* aqueous [Cr(C4H4O6)(H2O)4]⁺, octahedral, quartet, ligand bound by 1 alcohol O and 1 carboxyl O, protonated at alcohol O and carboxyl O; ligand, in any protonation state: L-tartrate: ωB97M-V/SMD//B3LYP-D4 with no outer waters intrinsic atomic orbital charge on Cr 1.53 e, intrinsic atomic orbital charge on the L-tartrate ligand -1.19 e, mean intrinsic atomic orbital charge per water ligand 0.17 e, intrinsic atomic orbital charge on the most positive H 0.445 e, spin population on Cr 2.91
* a single Rh adatom on Rh(111) with Zr in a quarter of its top layer: DFT (PBEsol) (remark: the same calculation in r2SCAN+rVV10 missed its lab check on metal adatoms; the added element's arrangement is assumed) adsorption energy from the free atom (negative if bound) -5.451 eV
* adsorbate-free Ru(0001), C atom (in CH3; bonded to 3 H, and to 3 Ru of the surface) of reacted SiMe3F (split into C2H6FSi (on Ru) and CH3 (on Ru)), adsorbed at an areal density of 0.99/nm²: r2SCAN ΔSCF on r2SCAN+rVV10 geometries (remark: its lab check passed, but had no case like this; other products may be lower) core-level C 1s binding energy (from the Fermi level, calibrated to one measured line) 284.54 eV
* (2×1) Si0.5Ge0.5(100) with one chlorine atom chemisorbed on each atom of the surface dimers, etch step (*Ge)2(*GeCl)SiCl → the surface without it + SiCl2(g) (SiCl2 leaving, with its neighbour's Cl), at the Si that starts bonded to Cl at 2.04, Ge at 2.38, Ge at 2.39 and Ge at 2.46 Å, whose 2.39 Å bond breaks, whose 2.38 Å bond breaks, whose 2.46 Å bond breaks, 1.22 nm² cell: RPBE//r2SCAN+rVV10 (remark: r2SCAN+rVV10 missed its lab check on desorption; for the first to leave a perfect terrace; one random arrangement of the alloy) reaction energy (to the separated products) 2.41 eV, desorption energy of the gaseous product -0.26 eV
* solid BaF2 (Fm-3m), etch reaction BaF2(s) + 2 PEt3(g) → BaF2(PEt3)2(g): ωB97M-V//r2SCAN+rVV10 (remark: only r2SCAN+rVV10 has a lab check's verdict) overall reaction energy per atom removed 2.83 eV
* InGaZnO4 (R3m) with Ti on 6.25% of the Zn sites (7.7×10²⁰ cm⁻³), crystal with Ga and Zn in separate layers, periodic array of neutral dopants, at the undoped r2SCAN lattice, no spin-orbit coupling: LAK on r2SCAN geometries (remark: the same calculation in HSE06 missed its lab check) calculated change in the band gap on doping (between the host-like band edges) 0.059 eV
* 180° ferroelectric domain wall parallel to (010) in the polar orthorhombic (Pca2_1) phase of HfO2, -2% biaxial strain ⊥ polar axis, tetragonal motif kept, polar layers shifted half a cell: DFT (r2SCAN) (remark: not checked against measurements) wall energy 436.6 mJ/m², barrier for the whole wall to move one step (with oxygen staying in its cation tetrahedron) 125.1 mJ/m², change in polarization across the wall (with oxygen staying in its cation tetrahedron) 117.5 μC/cm²
* the gas-phase dissociation Mo(NtBu)H2⁻ → Mo(NtBu)H + H⁻: ωB97M-V//ωB97X-D3(BJ) (remark: not checked against measurements) dissociation energy at 0 K 3.16 eV
* surface obtained by adding 7.1 F atoms per nm² to bare W(110), recoil ejection of F from the surface, PKA: outermost F with 2 F–W bonds to the surface, direction: outward normal, cell: 0.85 nm², temperature: 0 K: r2SCAN+rVV10 on r2SCAN geometries (remark: the same calculation in r2SCAN missed its lab check on differences between elements' cohesive energies) frozen-atom removal energy (to take neutral F far away with every atom frozen) 5.36 eV
* In-Ga-Zn oxide (amorphous, 2:1:3 metal atomic ratio), Zn atom (bonded to 4 O; 2.45 Å from the defect) at interstitial H (charge +1; as a hydroxyl; nearest metals Zn at 2.3 Å, In at 2.3 Å, Zn at 2.4 Å, Ga at 2.7 Å and Zn at 3.0 Å): LAK on r2SCAN geometries (remark: such values missed their lab check; a learned potential made the glass) quadrupole coupling C_Q of ⁶⁷Zn 28.2 MHz
* gas-phase ion-pair formation e⁻ + Ta(NtBu)Br3 → Ta(NtBu)Br2⁺ + Br⁻ + e⁻: r2SCAN-D4//ωB97X-D3(BJ) (remark: not checked against measurements) thermochemical threshold energy at 0 K 8.50 eV
* low-density a-InGaZnO4 model with ρ = 4.75 g·cm⁻³, O atom (bonded to 1 In, 1 Ga and 2 Zn; 2.91 Å from the defect) at interstitial H (charge +1; as a hydroxyl; nearest metals In at 2.6 Å, In at 2.6 Å, Zn at 2.8 Å, In at 2.8 Å and Zn at 3.0 Å): DFT (r2SCAN) (remark: such values missed their lab check; a learned potential made the glass; the sign means little, as η is near 1) quadrupole coupling C_Q of ¹⁷O 1.98 MHz, field-gradient asymmetry η 0.98
* the reaction MoO2(acac)* → MoO2* + acac* on Mo(321), acac: acetylacetonate: harmonic transition-state theory on optB88-vdW//rev-vdW-DF2 (remark: the same calculation in rev-vdW-DF2 missed its lab check on barriers; a lower path, on which other bonds change too, may exist; a much lower path may exist) log10 of the forward rate constant in s⁻¹ (200 °C) -2.8, log10 of the forward rate constant in s⁻¹ (300 °C) 0.3, log10 of the forward rate constant in s⁻¹ (400 °C) 2.4, log10 of the backward rate constant in s⁻¹ (300 °C, per site at unit coverages) -7.2
* non-crystalline Ga-Zn oxide of metal composition Ga:Zn = 5:1, metal atom (of those within 4 Å) whose 1s level changes most at an O vacancy (charge +2): HSE06 ΔSCF on r2SCAN geometries (remark: not checked against measurements; a learned potential made the glass; without the cell's charged background, about 0.2 eV higher per unit of positive charge; some sites include a lasting rearrangement of the glass) core-level Ga 2p binding-energy shift (relative to its element's mean in the defect-free film, mean over 7 sites where that is Ga) 0.70 eV, core-level Ga 2p binding-energy shift (relative to its element's mean in the defect-free film, lowest of 7 sites where that is Ga) -0.20 eV, core-level Ga 2p binding-energy shift (relative to its element's mean in the defect-free film, highest of 7 sites where that is Ga) 1.29 eV
* Pt (Fm-3m), free-standing 0.73 nm diameter [111] nanowire, 19 atoms per repeat: DFT (PBEsol) share of the bulk's bonds lost in the ideal cut (bonds of up to 3.32 Å) 37 %, share of undercoordinated atoms in the ideal cut 95 %
* amorphous Si2N2O with 1.7 NH2, 3.4 OH and 3.4 NH per nm², reaction N-H* + SiCl4 → N-SiCl3* + HCl, 1.18 nm² cell: ωB97M-V//r2SCAN+rVV10 (remark: not checked against measurements; its edge-sharing tetrahedra may be unusually reactive; one patch of a glass that a learned potential made; the slab has a lower form) reaction energy (from the separated reactants to the separated products) -0.20 eV
* alpha-cristobalite SiO2 (101) surface carrying 4.9 × 10¹⁴ single silanols/cm², band of the bend of OH bonded to Hf and Si (one mode per cell) at the reacting site after the step O-HfCl3* + H2O → O-HfCl2(OH)* + HCl (earlier: HfCl4 binds at O-H and loses Cl as HCl), cell area 1.6 nm²: r2SCAN+rVV10 (remark: such values missed their lab check in r2SCAN+rVV10; the product may have lower forms) harmonic wavenumber 1050 cm-1
* M-phase (P21/c) Hf0.5Zr0.5O2 (-111) film with 6 layers of metal ions and vacuum on both sides, Hf and Zr in alternate planes, bare, doped with 1 La for Hf and 1 interstitial H per 44 Å² cell, dopants in the second cation layer: r2SCAN on r2SCAN+rVV10 geometries (remark: the same calculation in r2SCAN+rVV10 missed its lab check) segregation energy from the film's middle (negative if favorable) -0.003 eV per La
* antipolar orthorhombic (Pbca) ZrO2 doped with 18.8 cat.% Dy, charge-compensated by oxygen vacancies on 4.69% of the O sites, unstressed, disorder represented by a single Zr26Dy6O61 quasirandom cell: DFT (PBEsol) (remark: not checked against measurements; the antipolar phase is strongly distorted; a more distorted form of the stress-free antipolar phase is lower) shortest edge of the pseudocubic cell 5.092 Å, middle edge of the pseudocubic cell 5.149 Å, longest edge of the pseudocubic cell 5.246 Å
* near-interfacial H_i defect in the SiO2-on-Si(001) structure (model #3), depth of 0.5 Å in amorphous SiO2 from interface 1, 1 Si neighbor(s) in charge state +1, 1 Si neighbor(s) in charge state -1: TASK (remark: one site in one model; shallow levels aren't counted) stable charge across the gap of Si 1 e
* diamond cubic Si (Fd-3m), Te on Si's site next to interstitial O, charge +1, Cs symmetry, local vibrational mode: the 2nd highest of 2, mostly of atoms other than the defect's O: RPBE at r2SCAN's lattice harmonic wavenumber (64-site cell, one k-point) 620 cm-1
* amorphous Al2O3 with 7.2 OH/nm², bis(cyclopentadienyl)dihydridomolybdenum adsorbed on a full inhibitor layer of acetylacetone (enol) (bound by Hacac + OH* → C5H7O2* + H2O; 3.6 per nm²), less one molecule per cell,, at a gas pressure of 10 Pa, in a 1.11 nm² simulation cell: transition-state theory on r2SCAN+rVV10 (remark: not checked against measurements; one patch of a glass that a learned potential made; the slab has a lower form; with estimated vibrations) log10 of the equilibrium fractional coverage by the intact molecule, ignoring reactions (250 °C) -7.6
* aqueous [Cr(C3H4N2)(OH)(H2O)4]²⁺ ion, octahedral, quartet, ligand bound by 1 ring N, protonated at ring N; ligand, in any protonation state: imidazole: B3LYP-D4/C-PCM with no outer waters O-H bond length of the most positive H 0.973 Å, zero-point energy 494.2 kJ/mol, coordination number of Cr 6
* a free-standing (011) film of 8 cation layers cut from monoclinic (P21/c) ZrO2, with 1 H2O taken up on each face per 38 Å² cell: r2SCAN+rVV10 (remark: not checked against measurements) surface stress along the cell's 5.13 Å edge (positive if tensile) -1.80 N/m, surface stress perpendicular to the cell's 5.13 Å edge (positive if tensile) 1.62 N/m, magnitude of the shear surface stress along the cell's 5.13 Å edge 0.11 N/m